Calculated properties

crystal; symmetry; system; theory; remark; result
PtPd4Bi; -; (010) film, about 8 Å thick (on the ordered crystal's own axes); HSE06 hybrid DFT; -; workfunction 4.8 eV
SrScAgTe3; P21/m; -; AM05; -; orientationally averaged effective hole mass (harmonic average) 0.322 m_e
In2BiSe3S; C2/m; -; r2SCAN meta-GGA; -; "average bond length from S to its 4 closest atoms 2.732 Å; average bond length from Se to its 4 closest atoms 2.839 Å"
AgAl5; P4/mmm; neutral H at an interstitial site, 24-atom host supercell, Al-rich regime; HSE06 hybrid DFT; doubtful: it includes the strain energy of another functional's geometry; formation energy E_f 0.7 eV